{"compound": "transformation of Si(OH)3(OCH2CH3) plus H3PO4 into CH3CH2OH plus Si(OH)3(OP(O)(OH)2) under aqueous conditions", "system": "purely implicit solvation in pure water, undissociated molecules at 1 M", "method": "ωB97M-V/C-PCM//B3LYP-D4", "remark": "checked against only a few measurements", "G(products) − G(reactants) at 25 °C [kJ mol⁻¹]": -3.9}
{"compound": "Mg/Ge co-doped zinc-blende AlN (25% Mg and 25% Ge, as fractions of cation sites)", "system": "cell and ions relaxed to zero stress, single Al24Mg12Ge12N48 SQS cell", "method": "r²SCAN", "remark": "not checked against measurements", "energy difference from the wurtzite phase, E − E_wurtzite [meV per formula unit]": 41.6}
{"compound": "interstitial H near the interface of amorphous HfO2 on monolayer WSe2", "system": "5.6 Å into the amorphous HfO2 from interface 2, bonded to 1 O at charge +1, bonded to 3 Hf at charge -1", "method": "r2SCAN+rVV10", "remark": "one site in one model; shallow levels aren't counted", "energetically favoured charge state with the Fermi level at the valence-band maximum of single-layer WSe2 [e]": 1, "stable charge state with the Fermi level at the conduction band minimum of monolayer WSe2 [e]": -1}
{"compound": "parallel bilayer of GaSe-type AlS in AbbA BccB stacking", "system": "stacking listed bottom to top, anions in uppercase", "method": "r2SCAN+rVV10", "remark": "not checked against measurements", "change in electrostatic potential from the bottom vacuum to the top vacuum [mV]": 11.1, "interlayer electrostatic potential difference (top minus bottom, averaged over each layer's atoms) [mV]": 10.1, "transferred electron density Δn (bottom layer → top layer) [×10¹² cm⁻²]": -0.04}
{"compound": "glassy GeS2", "system": "reaction Ge-S + HBr → Ge-Br + H-S of one molecule with one Ge-S bond, single 2.35 Å bond picked for low TS energy, attacked Ge 2-fold coordinated by S, leaving S 2-fold coordinated by Ge, bond angle at that S 83°", "method": "r2SCAN+rVV10", "remark": "a learned potential made the glass", "ZPE correction to the energy of the unreacted molecule next to the bond (relative to the free gas and bare glass) [eV]": 0.03, "ΔZPE‡ relative to the separated gas molecule and glass host [eV]": 0.02, "zero-point contribution to the energy of reaction (referenced to the isolated molecule and pristine glass) [eV]": 0.07}
{"compound": "amorphous Ga-Zn-O with Ga:Zn = 1:5", "system": "interstitial H (charge 0; as H on metal; nearest metals Zn at 1.7 Å, Zn at 1.8 Å, Zn at 3.1 Å, Zn at 3.3 Å and Ga at 3.3 Å)", "method": "HSE06", "remark": "not checked against measurements; a learned potential made the glass; the structure isn't a minimum in HSE06", "−U/2 with U = E(q+1) + E(q−1) − 2E(q), positive if this form is never stable, counting only the hydride at -1 [eV]": 2.33}
{"compound": "amorphous In-Zn-O with In:Zn = 5:1", "system": "O atom (bonded to 3 In and 1 Zn; 3.33 Å from the defect) at an O vacancy holding two H (charge 0; as two H on metals; the missing O was bonded to 3 In; nearest metals In at 1.8 Å, In at 2.2 Å, In at 2.3 Å, In at 3.1 Å and In at 3.3 Å)", "method": "r²SCAN", "remark": "such values missed their lab check; a learned potential made the glass; includes a lasting rearrangement of the glass", "electric quadrupole coupling constant C_Q of the O-17 nucleus [MHz]": 2.24, "electric field gradient asymmetry parameter": 0.49}
{"compound": "AlHCl2/Ni2Al3(10-11) (Al-terminated)", "method": "RPBE//rev-vdW-DF2", "remark": "the same calculation in rev-vdW-DF2 missed its lab check", "adsorption energy, with more negative values meaning stronger binding [eV]": -1.69, "ΔE_f (vs. Al(s), HCl(g), H2(g)) [eV]": -3.32}
{"compound": "rutile TiO2", "system": "Ru dopant on a Ti site, charge -1, spin 1/2, about D2h symmetry, nucleus: Ti with 6 O at 1.94 to 2.01 Å, 3.57 Å from the atom with the most spin, mean of 4 alike", "method": "HSE06", "remark": "hardly checked against measurements for such a metal", "isotropic hyperfine parameter a for ⁴⁷Ti [MHz]": 0.66, "axial component of the ⁴⁷Ti hyperfine tensor, (A∥ − a_iso)/2 [MHz]": 0.15}
{"compound": "F–Si(100)(2×1) with one Si–F bond per dimer atom", "system": "surface F atom (bonded to Si, and to Ta of the adsorbate; 0.2 Å above the adsorbate-free surface's top heavy atom) beside intact adsorbed Ta(NMe2)5, adsorbate coverage of 0.85 per nm²", "method": "HSE06 ΔSCF on r2SCAN+rVV10 geometries", "remark": "its lab check passed, but had no case like this; at best metastable, as a reacted form is lower", "BE(F 1s) relative to E_vac of the surface prior to adsorption (single-line experimental calibration) [eV]": 690.61}
{"compound": "amorphous indium gallium zinc oxide with an atomic ratio of In:Ga:Zn = 3:1:2", "system": "O atom (bonded to 1 In, 1 Ga and 1 Zn; 3.81 Å from the defect) at an O vacancy (charge +2; the missing O was bonded to 3 In; nearest metals In at 2.5 Å, In at 2.6 Å, In at 3.0 Å, Zn at 3.2 Å and Zn at 3.4 Å)", "method": "r²SCAN", "remark": "not checked against measurements; a learned potential made the glass; without the cell's charged background, about 0.2 eV higher per unit of positive charge; with the core hole its sign may differ", "ΔE_B(O 1s, initial state) with respect to the pristine-film O average [eV]": -0.25, "initial-state ΔBE(O 1s) vs. the same atom without the defect [eV]": 0.04}
{"compound": "baddeleyite (ZrO2)", "system": "complex formed by a Ti dopant on a Zr site and a La dopant on a Zr site, charge -2, spin 1/2, about C1 symmetry, nucleus: La with 7 O at 2.27 to 2.48 Å, part of the defect, 3.8 Å from the atom with the most spin", "method": "r2SCAN on HSE06 geometries", "integrated spin magnetization in the atom's Voronoi volume [electrons]": 0.002}
{"compound": "P substituting for the Si atom at a dangling-bond site (three Si back bonds) near the HfSiO4/Si(001) interface", "system": "0.7 Å below the upper HfSiO4/Si(001) interface (interface 1), in the Si", "method": "r²SCAN", "remark": "one site in one model; shallow levels aren't counted", "charge state stable for all Fermi levels in the Si band gap [e]": 0.00}
{"compound": "Mg at the coincidence interface of Cu(111) with N-terminated wurtzite AlN(000-1)", "system": "one solute atom per 0.72 nm², matched at 13:9 surface cells, rotated by 13.9°, AlN strained by -2.2% and -2.2%", "method": "RPBE", "remark": "not checked against measurements; an idealized interface, with no sites tried inside the AlN; the cell's two interfaces act on each other across the thin layer", "E_seg at the most favorable segregation site, relative to a substitutional site in bulk Cu (negative if bound) [eV]": -1.58}
{"compound": "Zr-substituted 2H-MoTe2 (P63/mmc, 4.17% of Mo replaced, N_Zr = 5.4×10²⁰ cm⁻³)", "system": "bulk, supercell with neutral dopants, fixed undoped r2SCAN+rVV10 lattice, Wyckoff site symmetry mm2, spin-orbit coupling omitted", "method": "TASK on r2SCAN+rVV10 geometries", "remark": "not checked against measurements; another form is close in energy, and other methods may prefer it", "K conduction valley energy referenced to the CBM in the undoped host [eV]": 0.027, "change upon doping in the energy offset of the K conduction valley from the CBM [eV]": 0.025, "depth of the K hole valley below the top of the valence band in the undoped host [eV]": 0.038, "change in the K-point valence valley depth below the VBM due to doping [eV]": -0.039}
{"compound": "baddeleyite-type HfO2", "system": "complex formed by a W dopant on a Hf site and a Sn dopant on a Hf site, lowest formation energy configuration for each q", "method": "r²SCAN", "remark": "the supercell may bias an open shell's anisotropy; not checked against measurements", "rate of change of formation energy with (001) in-plane biaxial tensile strain at charge 0 [meV/%]": 57, "∂E_form/∂ε for [100] uniaxial loading with free lateral relaxation, tensile strain positive, charge 0 [meV/%]": 3}